Formula	Space group	Case	Theory	Result	experimental value
NO₄SCl	#14	-	r²SCAN+D4	mean atomic volume 15.7 Å³ per atom	-
SbSF	#26	-	DFT-HSE06	calculated energy band gap 2.58 eV	-
cristobalite-type boron orthophosphate	#82	gap: G0W0	the Bethe-Salpeter equation (on r²SCAN's bands, from G0W0's gap)	calculated first bright exciton energy (based on the G0W0 gap) 10.80 eV	-
MoBr2F	Cmcm	-	r²SCAN+U+rVV10	calculated energy band gap 3.08 eV	-
VBr₃ (vanadium tribromide)	#2	-	r²SCAN+U	theoretical density 4.10 g/cm3; E_hull (compound itself excluded from the hull) -58 meV/atom	VBr3 (BiI3 type, R-3): density = 4.2 g/cm³ (298 K, pycnometer)
Ba₂BC₃N₃	#160	-	DFT-r2SCAN	ΔE_f -0.47 eV/atom	-
Lu₂GeO₅	#36	-	DFT-HSE06	calculated energy band gap 4.03 eV	-
Cr₃La₂O₁₂	#21	-	DFT-r2SCAN	theoretical density 3.30 g/cm3; E_hull (compound itself excluded from the hull) 45 meV/atom; cohesive energy (E_coh) 5.53 eV/atom	-